Calculated properties

When nickel interstitial in amorphous GeS2 (lowest-energy site per supercell, averaged over supercells) is calculated with r2SCAN+rVV10 on r2SCAN geometries (remark: not checked against measurements; a learned potential made the glass; the guest binds to a flaw of the glass in some cells; charge or spin leaves the guest in some cells; inside a band), the E(+1/+2) - E_VBM is -0.13 eV.

We ran DD-RSH-CAM on Pd in an interstitial position in ordered Ga0.25Al0.75P in P-43m (atomically ordered alloy) (remark: a lower state may be missing; less sure for a partly filled d or f shell; this method missed its lab check) and found that its E(0/+1) - E_VBM is 0.26 eV and its donor ionization energy (0/+1) is 2.20 eV.

When Na on Ca's site in CaF2 in Fm-3m (net spin 2 μB at charge +1 and 1 μB at charge 0) is calculated with r²SCAN (remark: one charge would lose its carrier to a band; this method missed its lab check), the E(0/+1) - E_VBM is -0.25 eV and the donor ionization energy (0/+1) is 8.28 eV.

We ran r²SCAN on Hg substituting for Ti in rutile TiO2 (net magnetization 0 μB (q = +2), 1 μB (q = +1)) (remark: one charge is never the lowest (negative U); depends on the cell's size; this method missed its lab check) and found that its E(+1/+2) - E_VBM is 0.41 eV and its E_CBM - E(+1/+2) is 1.80 eV.

We ran r²SCAN on Cd substituting for In in bixbyite In2O3 (at the In site with 6 O neighbors (average distance 2.19 Å), spin moment 1 μB in the 0 charge state and 0 μB in the -1 charge state) (remark: this method missed its lab check) and found that its acceptor ionization energy (-1/0) is 0.57 eV and its E_CBM - E(-1/0) is 1.10 eV.

When vanadium substituting for Y in rhombohedral YOF is calculated with DD-RSH-CAM (remark: less sure for a partly filled d or f shell; the host's gap may be too wide; this method missed its lab check), the E(+1/+2) - E_VBM is 2.84 eV, the E_CBM - E(+1/+2) is 5.69 eV, the E(0/+1) - E_VBM is 3.74 eV, the donor ionization energy (0/+1) is 4.79 eV, the acceptor ionization energy (-1/0) is 5.78 eV and the E_CBM - E(-1/0) is 2.74 eV.

When a vacancy on the As sublattice in B3 AlAs (net magnetization 1 μB (q = 0), 0 μB (q = -1)) is calculated with r²SCAN (remark: one charge is never the lowest (negative U); this method missed its lab check), the acceptor ionization energy (-1/0) is 1.10 eV and the E_CBM - E(-1/0) is 0.71 eV.

When C substituting for O complexed with Sc substituting for Hf in ferroelectric orthorhombic HfO2 (energetically preferred configuration in each charge state) is calculated with r²SCAN (remark: not checked against measurements), the E(-1/+2) - E_VBM is 2.50 eV, the pressure derivative of the (+2/-1) level position above the valence-band maximum is 5 meV/GPa and the pressure coefficient of E_C − ε(+2/-1) is 6 meV/GPa.

We ran HISS on C substituting for O in MgO in Fm-3m (net magnetization 1 μB (q = -1), 0 μB (q = -2)) (remark: this method missed its lab check) and found that its E(-2/-1) - E_VBM is 5.68 eV and its E_CBM - E(-2/-1) is 2.13 eV.

When C substituting for Si in beta-Si3N4 (net magnetization 1 μB (q = -3), 0 μB (q = -4)) is calculated with HSE (remark: one charge is never the lowest (negative U); it has rearranged away from the named sites; the same atoms are lower as another defect; an unsure charge correction), the E(-4/-3) - E_VBM is 5.36 eV and the E_CBM - E(-4/-3) is 0.41 eV.

We ran HSE on Nb substituting for Zn in ordered ZnSe0.25S0.75 in P-43m (atomically ordered alloy) (remark: less sure for a partly filled d or f shell; a charge may not be stable; the host's gap may be too narrow) and found that its E(+2/+3) - E_VBM is 0.16 eV and its E_CBM - E(+2/+3) is 2.87 eV.

When an interstitial of Co within the atomic layer of free-standing single-layer InSe is calculated with HSE (remark: the defect holds the carrier little better than the perfect sheet does; such values missed their lab check), the E(+1/+2) - E_VBM is -0.53 eV, the E_CBM - E(+1/+2) is 2.79 eV and the position of the +2/+1 defect transition level relative to E_vac is -6.96 eV.

We ran DD-RSH-CAM on interstitial Ru in Ga7AlAs8 in F-43m (an ordered alloy) (remark: a lower state may be missing; spin-orbit coupling matters here, and is left out; less sure for a partly filled d or f shell; this method missed its lab check) and found that its E(0/+1) - E_VBM is 0.58 eV and its donor ionization energy (0/+1) is 1.13 eV.

When C substituting for Al in alpha-Al2O3 (net magnetization 2 μB (q = +3), 1 μB (q = +2)) is calculated with r²SCAN (remark: one charge would lose its carrier to a band; this method missed its lab check), the E(+2/+3) - E_VBM is -0.32 eV and the E_CBM - E(+2/+3) is 7.48 eV.

We ran DD-r2SCAN on O substituting for C complexed with H in an interstitial position in 4H-SiC (k-type C site, M = 1 μB (q = 0), M = 0 μB (q = -1), metastable structure at q = 0) and found that its acceptor ionization energy (-1/0) is 3.17 eV and its E_CBM - E(-1/0) is 0.33 eV.

We ran DD-RSH-CAM on La substituting for Al in ordered Ga0.75Al0.25P in P-43m (atomically ordered alloy) (remark: less sure for a partly filled d or f shell) and found that its E(0/+1) - E_VBM is 0.20 eV and its donor ionization energy (0/+1) is 2.17 eV.

We ran r2SCAN+rVV10 with HSE06 band edges on B in an interstitial position in ordered AlSb0.75As0.25 in P-43m (atomically ordered alloy) (remark: a lower state may be missing; spin-orbit coupling matters here, and is left out; a charge may not be stable) and found that its E(0/+1) - E_VBM is 0.98 eV, its donor ionization energy (0/+1) is 0.44 eV, its acceptor ionization energy (-1/0) is 1.05 eV and its E_CBM - E(-1/0) is 0.37 eV.

We ran HISS on S substituting for N complexed with a vacancy on the N sublattice in hexagonal GaN (net magnetization 0 μB (q = +2), 1 μB (q = +1)) (remark: the pair isn't bound at some charges; this method missed its lab check) and found that its E(+1/+2) - E_VBM is 2.88 eV and its E_CBM - E(+1/+2) is 1.18 eV.

When a substitutional S impurity complexed with a substitutional Se impurity in diamond cubic Si (net magnetization 1 μB (q = +1), 0 μB (q = 0)) is calculated with DD-r2SCAN (remark: depends on the cell's size), the E(0/+1) - E_VBM is 0.97 eV and the donor ionization energy (0/+1) is 0.18 eV.

We ran DD-RSH-CAM on Pb substituting for Si in Si2CN4 in Aea2 (remark: spin-orbit coupling matters here, and is left out) and found that its E(-2/0) - E_VBM is 3.62 eV and its E_CBM - E(-2/0) is 3.84 eV.

We ran r2SCAN+rVV10 on r2SCAN geometries on nickel interstitial in amorphous GeSe (lowest-energy site per supercell, averaged over supercells) (remark: not checked against measurements; a learned potential made the glass) and found that its acceptor ionization energy (-1/0) is 0.78 eV.

When Rh substituting for Cu in cuprite Cu2O is calculated with G₀W₀@r2SCAN + r2SCAN relaxation energies (remark: spin-orbit coupling matters here, and is left out; less sure for a partly filled d or f shell; not converged with the cell's size; not checked against measurements), the E(0/+1) - E_VBM is 0.48 eV and the acceptor ionization energy (-1/0) is 1.30 eV.

We ran HISS on Pd substituting for Zr in monoclinic ZrO2 in P21/c (net magnetization 1 μB (q = +1), 0 μB (q = 0)) (remark: the same atoms are lower as another defect; the host itself traps this carrier about as well; this method missed its lab check) and found that its E(0/+1) - E_VBM is 1.18 eV and its donor ionization energy (0/+1) is 4.96 eV.

When chromium interstitial in amorphous InGaZnO4 (lowest-energy site per supercell, averaged over supercells) is calculated with r2SCAN+rVV10 on r2SCAN geometries (remark: not checked against measurements; a learned potential made the glass), the E(+3/+4) - E_VBM is 0.27 eV.

When F substituting for O complexed with P substituting for Si in sinoite (Si2N2O) (energetically preferred configuration in each charge state) is calculated with r²SCAN (remark: not checked against measurements), the E(0/+1) - E_VBM is 1.66 eV, the pressure derivative of the (+1/0) level position above the valence-band maximum is 40 meV/GPa and the pressure coefficient of E_C − ε(+1/0) is 27 meV/GPa.

We ran r2SCAN with HSE06 band edges on Au substituting for Ge in alpha-quartz GeO2 (remark: not converged with the cell's size; spin-orbit coupling matters here, and is left out; less sure for a partly filled d or f shell; a charge may not be stable; an unsure finite-size correction; the carriers may be the host's own; the host's gap may be too narrow) and found that its E(+3/+4) - E_VBM is 0.00 eV and its E_CBM - E(+3/+4) is 5.48 eV.

When ZnS (phase not stated) is measured, the defect level below the conduction band is 0.35 eV (for Sc, donor, Zn site) and the defect level below the conduction band is 0.35 eV (for Sc, donor, on Zn site). When Sc substituting for Zn in zinc-blende ZnS is calculated with DD-RSH-CAM (remark: less sure for a partly filled d or f shell; this method missed its lab check), the E(0/+1) - E_VBM is 3.59 eV and the donor ionization energy (0/+1) is 0.51 eV.

When Ag substituting for Sb in BiSbTe3 in P2/m (atomically ordered alloy) is calculated with HSE06 + a hydrogenic model with r2SCAN's band mass (remark: an unsure finite-size correction; spin-orbit coupling matters here, and is left out; less sure for a partly filled d or f shell; this method missed its lab check), the acceptor ionization energy (-1/0) is 0.00 eV, the E_CBM - E(-1/0) is 0.63 eV, the E(-2/-1) - E_VBM is 0.00 eV and the E_CBM - E(-2/-1) is 0.63 eV.

When Ta substituting for Ge in ordered GeSe0.25S0.75 in P-1 (ordered alloy, Wyckoff position 2i, coordinated by 3 S at an average distance of 2.44 Å) is calculated with DD-RSH-CAM (remark: spin-orbit coupling matters here, and is left out; less sure for a partly filled d or f shell; a charge may not be stable), the E(+2/+3) - E_VBM is 0.10 eV, the E_CBM - E(+2/+3) is 1.47 eV, the E(-2/-1) - E_VBM is 1.47 eV and the E_CBM - E(-2/-1) is 0.10 eV.

We ran DD-RSH-CAM on Pt substituting for Si in zircon (ZrSiO4) (remark: spin-orbit coupling matters here, and is left out; less sure for a partly filled d or f shell) and found that its E(+1/+2) - E_VBM is 1.62 eV, its E_CBM - E(+1/+2) is 6.37 eV, its E(0/+1) - E_VBM is 2.32 eV, its donor ionization energy (0/+1) is 5.68 eV, its acceptor ionization energy (-1/0) is 3.87 eV and its E_CBM - E(-1/0) is 4.12 eV.

We ran HSE06 on r2SCAN geometries on an additional Mn atom in porous low-k organosilicate (SiCOH) containing two CH3 groups for every three Si (lowest-energy site per supercell, averaged over supercells) (remark: not checked against measurements; the glass is a bond-switching model) and found that its E(+1/+2) - E_VBM is 3.30 eV and its E(0/+1) - E_VBM is 3.83 eV.

When a W-site Nb next to a S-site Cl in an unsupported 2H-WS2 monolayer is calculated with r2SCAN+rVV10 (remark: such values missed their lab check), the acceptor ionization energy (-1/0) is 2.27 eV, the E_CBM - E(-1/0) is -0.29 eV and the position of the 0/-1 defect transition level relative to E_vac is -3.68 eV.